Computed values

compound & space group & system & theory & result \\
\hline
cubic Ru3Ge7 (1 1 1) surface & #229 & - & DFT-r2SCAN & r2SCAN-calculated adsorption energy E_ads for H2O -0.51 eV; r2SCAN-calculated adsorption energy E_ads for NH3 -0.90 eV; adsorption energy of H2O relative to that of NH3 at the r²SCAN level 0.39 eV \\
orthorhombic YCu2 (0 1 1) surface & #74 & - & DFT-r2SCAN & r2SCAN-calculated adsorption energy E_ads for H2O -0.95 eV; r2SCAN-calculated adsorption energy E_ads for NH3 -1.02 eV; adsorption energy of H2O relative to that of NH3 at the r²SCAN level 0.077 eV \\
tetragonal ordered W0.8Mo0.2 & #87 & - & DFT-r2SCAN & r2SCAN-calculated adsorption energy E_ads for H2O -0.66 eV; r2SCAN-calculated adsorption energy E_ads for NH3 -1.12 eV; adsorption energy of H2O relative to that of NH3 at the r²SCAN level 0.457 eV \\
tetragonal NiAu (0 0 1) surface & #129 & - & DFT-r2SCAN & r2SCAN-calculated adsorption energy E_ads for H2O -0.23 eV \\
orthorhombic Ag6InSb & #25 & - & DFT-r2SCAN & r2SCAN-calculated adsorption energy E_ads for H2O -0.34 eV; r2SCAN-calculated adsorption energy E_ads for NH3 -0.57 eV; adsorption energy of H2O relative to that of NH3 at the r²SCAN level 0.226 eV \\
triclinic Ni9O10 (1 0 -3) surface & #2 & - & DFT-r2SCAN & r2SCAN-calculated adsorption energy E_ads for H2O -0.63 eV \\
rhombohedral Fe4Co8GaSi3 (11-20) surface & #166 & - & DFT-r2SCAN & r2SCAN-calculated adsorption energy E_ads for H2O -0.54 eV; r2SCAN-calculated adsorption energy E_ads for NH3 -0.88 eV; adsorption energy of H2O relative to that of NH3 at the r²SCAN level 0.347 eV \\
hexagonal Cu2ZrSn (11-20) surface & #194 & - & DFT-r2SCAN & r2SCAN-calculated adsorption energy E_ads for H2O -1.13 eV; r2SCAN-calculated adsorption energy E_ads for NH3 -1.44 eV; adsorption energy of H2O relative to that of NH3 at the r²SCAN level 0.303 eV \\
hexagonal BaPb3O4 (10-10) surface & #190 & - & DFT-r2SCAN & r2SCAN-calculated adsorption energy E_ads for H2O -0.81 eV \\
MoAlB MAB phase (0 1 0) surface & - & - & DFT-r2SCAN & r2SCAN-calculated adsorption energy E_ads for H2O -0.78 eV; r2SCAN-calculated adsorption energy E_ads for NH3 -1.16 eV; adsorption energy of H2O relative to that of NH3 at the r²SCAN level 0.375 eV \\
KRu2P2 & I4/mmm & (001) surface, slab: large & DFT-r2SCAN & r2SCAN-calculated adsorption energy E_ads for H2O -0.68 eV; r2SCAN-calculated adsorption energy E_ads for NH3 -0.40 eV; adsorption energy of H2O relative to that of NH3 at the r²SCAN level -0.283 eV \\
orthorhombic TaCoNi2 (1 0 0) surface & #38 & - & DFT-r2SCAN & r2SCAN-calculated adsorption energy E_ads for H2O -0.97 eV; r2SCAN-calculated adsorption energy E_ads for NH3 -1.38 eV; adsorption energy of H2O relative to that of NH3 at the r²SCAN level 0.414 eV \\
CaCu4Al2 & I4/mmm & - & DFT-r2SCAN & r2SCAN-calculated adsorption energy E_ads for H2O -0.82 eV; r2SCAN-calculated adsorption energy E_ads for NH3 -0.81 eV; adsorption energy of H2O relative to that of NH3 at the r²SCAN level -0.014 eV \\
orthorhombic TiCo2B4 (1 1 2) surface & #71 & - & DFT-r2SCAN & r2SCAN-calculated adsorption energy E_ads for H2O -0.89 eV; r2SCAN-calculated adsorption energy E_ads for NH3 -1.22 eV; adsorption energy of H2O relative to that of NH3 at the r²SCAN level 0.331 eV \\
tetragonal Ru3Si (1 0 2) surface & #123 & - & DFT-r2SCAN & r2SCAN-calculated adsorption energy E_ads for H2O -0.52 eV; r2SCAN-calculated adsorption energy E_ads for NH3 -1.11 eV; adsorption energy of H2O relative to that of NH3 at the r²SCAN level 0.587 eV \\
hexagonal NiPdSi (11-21) surface & #189 & - & DFT-r2SCAN & r2SCAN-calculated adsorption energy E_ads for H2O -0.61 eV \\
orthorhombic Ni2PtB & #63 & - & DFT-r2SCAN & r2SCAN-calculated adsorption energy E_ads for H2O -0.49 eV; r2SCAN-calculated adsorption energy E_ads for NH3 -1.03 eV; adsorption energy of H2O relative to that of NH3 at the r²SCAN level 0.539 eV \\
cubic Y12Ni6Bi (1 1 0) surface & #204 & - & DFT-r2SCAN & r2SCAN-calculated adsorption energy E_ads for H2O -1.03 eV; r2SCAN-calculated adsorption energy E_ads for NH3 -0.98 eV; adsorption energy of H2O relative to that of NH3 at the r²SCAN level -0.052 eV \\
Th3Ru & Pnma & (010) surface, slab: large & DFT-r2SCAN & r2SCAN-calculated adsorption energy E_ads for H2O -0.83 eV; r2SCAN-calculated adsorption energy E_ads for NH3 -0.76 eV; adsorption energy of H2O relative to that of NH3 at the r²SCAN level -0.064 eV \\
cubic PaCo3 (1 1 1) surface & #221 & - & DFT-r2SCAN & r2SCAN-calculated adsorption energy E_ads for H2O -0.73 eV; r2SCAN-calculated adsorption energy E_ads for NH3 -0.88 eV; adsorption energy of H2O relative to that of NH3 at the r²SCAN level 0.147 eV \\
monoclinic Ag8In2Ga & #12 & - & DFT-r2SCAN & r2SCAN-calculated adsorption energy E_ads for H2O -0.16 eV; r2SCAN-calculated adsorption energy E_ads for NH3 -0.48 eV; adsorption energy of H2O relative to that of NH3 at the r²SCAN level 0.316 eV \\
tetragonal CrCoPt2 (1 1 1) surface & #123 & - & DFT-r2SCAN & r2SCAN-calculated adsorption energy E_ads for H2O -0.77 eV; r2SCAN-calculated adsorption energy E_ads for NH3 -1.15 eV; adsorption energy of H2O relative to that of NH3 at the r²SCAN level 0.39 eV \\
pyrochlore Gd2Mo2O7 (1 1 1) surface & - & - & DFT-r2SCAN & r2SCAN-calculated adsorption energy E_ads for H2O -0.84 eV; r2SCAN-calculated adsorption energy E_ads for NH3 -0.93 eV; adsorption energy of H2O relative to that of NH3 at the r²SCAN level 0.095 eV \\
monoclinic Zr3Rh7Si4 (1 1 2) surface & #12 & - & DFT-r2SCAN & r2SCAN-calculated adsorption energy E_ads for H2O -0.99 eV; r2SCAN-calculated adsorption energy E_ads for NH3 -1.31 eV; adsorption energy of H2O relative to that of NH3 at the r²SCAN level 0.314 eV \\
C16 Zr2Ni (2 1 1) surface & - & - & DFT-r2SCAN & r2SCAN-calculated adsorption energy E_ads for H2O -1.02 eV; r2SCAN-calculated adsorption energy E_ads for NH3 -1.23 eV; adsorption energy of H2O relative to that of NH3 at the r²SCAN level 0.212 eV \\
A-site-ordered perovskite calcium copper ruthenate (1 0 0) surface & - & - & DFT-r2SCAN & r2SCAN-calculated adsorption energy E_ads for H2O -0.99 eV; r2SCAN-calculated adsorption energy E_ads for NH3 -1.53 eV; adsorption energy of H2O relative to that of NH3 at the r²SCAN level 0.534 eV \\
B2 W0.5Mo0.5 (1 0 0) surface & - & slab: large & DFT-r2SCAN & r2SCAN-calculated adsorption energy E_ads for H2O -0.89 eV; adsorption energy of H2O relative to that of NH3 at the r²SCAN level 0.225 eV \\
tetragonal Hf2AgCd (0 0 1) surface & #99 & - & DFT-r2SCAN & r2SCAN-calculated adsorption energy E_ads for H2O -0.31 eV; r2SCAN-calculated adsorption energy E_ads for NH3 -0.45 eV; adsorption energy of H2O relative to that of NH3 at the r²SCAN level 0.136 eV \\
cubic TaRu3 (1 1 1) surface & #221 & - & DFT-r2SCAN & r2SCAN-calculated adsorption energy E_ads for H2O -0.73 eV; r2SCAN-calculated adsorption energy E_ads for NH3 -1.07 eV; adsorption energy of H2O relative to that of NH3 at the r²SCAN level 0.334 eV \\
rhombohedral ZnAlSbTe (11-20) surface & #160 & - & DFT-r2SCAN & r2SCAN-calculated adsorption energy E_ads for H2O -1.10 eV \\
L12 Ni3Ga (1 1 1) surface & - & - & DFT-r2SCAN & r2SCAN-calculated adsorption energy E_ads for H2O -0.37 eV; r2SCAN-calculated adsorption energy E_ads for NH3 -0.80 eV; adsorption energy of H2O relative to that of NH3 at the r²SCAN level 0.423 eV \\
zinc blende cadmium telluride (2 1 0) surface & - & - & DFT-r2SCAN & r2SCAN-calculated adsorption energy E_ads for H2O -0.78 eV \\